DFT results

MS1 run on C18H4I4N4S4 (space group P-1), under 6 GPa pressure (remark: doubtful) finished: electron effective mass m* = 0.80 m0
PBEsol run on fergusonite lutetium orthoniobate, at the lattice parameters of DyNbO4 (remark: doubtful) finished: electron effective mass m* = 1.59 m0
PBEsol run on AgYIn2I6 (space group R3), on the lattice of KYIn2I6 finished: electron effective mass m* = 1.30 m0
HSE06 run on tetragonal CaTiO3 (space group I4/mcm) (remark: doubtful) finished: electron effective mass m* = 0.77 m0